DFT results

α-BaV2(P2O7)2 by r2SCAN+U shifted to the HSE06 gap => principal refractive index at 589 nm (39° from a) 1.70, b-axis refractive index at 589 nm 1.72, RI at 589 nm (26° from the c axis) 1.74
MnFe3Si8 in P4/mmm by r2SCAN meta-GGA => imaginary part of the interband dielectric function at 3 eV 12, imaginary part of the interband dielectric function at 5 eV 18
LuCo6Ge6 in P6/mmm by r2SCAN meta-GGA => N(EF) 0.24 per eV per atom
MoIr2Zn in P4/mmm by r2SCAN meta-GGA => N(EF) 0.48 per eV per atom
CaLaCrMoO6 in Pc by HSE06 hybrid DFT => theoretical minimum direct band gap 1.60 eV
MnCoP6 in C2/m by r2SCAN meta-GGA => mean Bader effective charge QB of Mn 0.80 e, mean Bader effective charge QB of Co 0.22 e, mean Bader effective charge QB of P -0.17 e
CrFeCoSi in F-43m by r2SCAN meta-GGA => volume scaling exponent of the magnetic moment 0.94, bulk modulus B 247 GPa
PbRe2O6 in R-3m by r2SCAN meta-GGA => elastic stiffness constant C11 223 GPa, elastic stiffness constant C12 126 GPa, elastic stiffness constant C13 -10.2 GPa, elastic stiffness constant C33 425 GPa, elastic stiffness constant C44 49.2 GPa, elastic stiffness constant C14 1.9 GPa
RaWO4 in I41/a by r2SCAN meta-GGA => formation energy from the elements -2.83 eV atom⁻¹
Cs3K2IrO6 in C2/m by r2SCAN meta-GGA => worst-axis ρ0λ 580 ×10⁻¹⁶ Ω m², current spin polarisation P 100 %
monoclinic samarium(III) phosphate by r2SCAN meta-GGA => electron effective mass at 8° from the normal to the bc plane 0.71 m₀, electron effective mass at 8° from the c axis 2.7 m₀, conduction-band effective mass along b 3.2 m₀
Zr2Ni3In5 in Cmc21 by r2SCAN meta-GGA => formation energy from the elements -0.31 eV atom⁻¹
Ag4Au5Al in P4/mmm by r2SCAN meta-GGA => absorption cross section per unit volume of a small sphere in water from 400 to 700 nm 27 μm²/μm³, absorption cross section per unit volume of a small sphere in water from 700 to 1350 nm 2.0 μm²/μm³
LaPtZn2Ga in Imm2 by r2SCAN meta-GGA => imaginary part of the interband dielectric function at 0.5 eV 76, imaginary part of the interband dielectric function at 0.75 eV 56, imaginary part of the interband dielectric function at 1 eV 46, imaginary part of the interband dielectric function at 1.25 eV 33, imaginary part of the interband dielectric function at 1.5 eV 22, imaginary part of the interband dielectric function at 2 eV 12
Ca4FeN4 in Ibca by r2SCAN meta-GGA => net magnetization 0.00 Bohr magnetons per atom
C17H12FNO3 in P21 by r2SCAN+rVV10 => volume per atom 9.4 Å3/atom
Rb2Bi2O5 in P1 by r2SCAN meta-GGA => formation energy relative to the convex hull 29 meV atom⁻¹, atomisation energy per atom 3.58 eV atom⁻¹, density 5.93 g/cm^3, formation energy with SOC -1.234 eV atom⁻¹
Y2ScRh5Si2 in P4/mbm by r2SCAN meta-GGA => unscreened intraband plasma energy 3.89 eV, minimum Drude plasma frequency over polarization directions 1.59 eV, lowest bulk plasmon energy 16.98 eV, solar absorptivity of the opaque material 44 %, T_lum (film thickness 10 nm) 37 %, width of the energy range where the principal components of Re ε differ in sign 0.00 eV
C11H15ClN4O2 in P-1 by r2SCAN+rVV10 => principal EFG component Vzz at the Cl site 35.8 ×10²¹ V/m², η of the EFG at Cl 0.30, Cl NQCC (absolute value) 70.7 MHz, maximum chlorine nuclear quadrupole resonance (NQR) frequency 35.9 MHz
Hf3Ni2Pd2As4 in Pm by r2SCAN meta-GGA => volume per atom 16.8 Å3/atom
Sc2MgCrC in P4/mmm by r2SCAN meta-GGA => plasma frequency 2.29 eV, Fermi-surface rms average of vF 3.41 ×10⁵ m/s, figure of merit ρ0λ 33.6 ×10⁻¹⁶ Ω m², minimum plasma energy ħω_p 2.25 eV, maximum Drude plasma frequency 2.38 eV, resistivity × MFP along the best axis 30.8 ×10⁻¹⁶ Ω m²
Ca3Ir3Ge8 in C2/m by r2SCAN meta-GGA => theoretical energy gap including spin-orbit interaction 0.00 eV
BaYOsO6 in P312 by r2SCAN meta-GGA => volume per atom 16.6 Å3/atom
Ba2GeTe2S2 in P21/m by r2SCAN+rVV10 => mean Ba Bader volume 27.4 Å³, mean Ge Bader volume 15.7 Å³, mean Te Bader volume 46.4 Å³, mean S Bader volume 29.8 Å³
BiWO4 in Cmcm by r2SCAN+U => mean Bi Bader volume 19.4 Å³, mean W Bader volume 9.7 Å³, mean O Bader volume 13.3 Å³
skutterudite-type NiSb3 by r2SCAN meta-GGA => imaginary part of the interband dielectric function at 3 eV 20, imaginary part of the interband dielectric function at 5 eV 7.7
YAuSe2 in Ima2 by r2SCAN meta-GGA => band gap pressure coefficient -110 meV/GPa, theoretical dE_g/d ln V 5.25 eV, theoretical direct-gap volume deformation potential aV 2.20 eV, bulk modulus B 47.7 GPa
Ta2V3Mo in R-3m by r2SCAN meta-GGA => mean Ta Bader volume 17.5 Å³, mean V Bader volume 12.6 Å³, mean Mo Bader volume 19.9 Å³
Li6AuSn in R-3m by r2SCAN meta-GGA => Fermi-level DOS projected onto Au 5d orbitals (per eV per Au atom) 0.032, Fermi-level DOS projected onto Sn 5s orbitals (per eV per Sn atom) 0.028, Fermi-level DOS projected onto Sn 5p orbitals (per eV per Sn atom) 0.66
infinite-layer LaNiO2 by r2SCAN+U => imaginary part of the interband dielectric function at 0.5 eV 8.4, imaginary part of the interband dielectric function at 0.75 eV 6.0, imaginary part of the interband dielectric function at 1 eV 4.7, imaginary part of the interband dielectric function at 1.25 eV 2.9, imaginary part of the interband dielectric function at 1.5 eV 2.0, imaginary part of the interband dielectric function at 2 eV 2.0
Ca2MgPd2 in P4/mbm by r2SCAN meta-GGA => Mg NQCC (absolute value) 8.23 MHz, maximum magnesium nuclear quadrupole resonance (NQR) frequency 2.47 MHz, principal EFG component Vzz at the Pd site 7.38 ×10²¹ V/m², η of the EFG at Pd 0.30, Pd NQCC (absolute value) 118 MHz, maximum palladium nuclear quadrupole resonance (NQR) frequency 34.7 MHz
Li4BaAs2 in R-3m by r2SCAN meta-GGA => electron density-of-states effective mass 1.1 m₀, Nc at 300 K 3e+19 cm^-3, gap to the next-higher conduction band 1.29 eV, hole effective mass mh* 0.64 m₀, valence band DOS mass 1.3 m₀, effective density of states in the valence band at 300 K 3.7e+19 cm^-3